formula, symmetry, method, remark, mixing energy relative to GaPO₄ and AlPO₄ in the C2221 structure [meV/atom]
GaAlP₂O₈, "C2, no. 5", TPSS, doubtful: it includes the strain energy of another functional's geometry, 0.489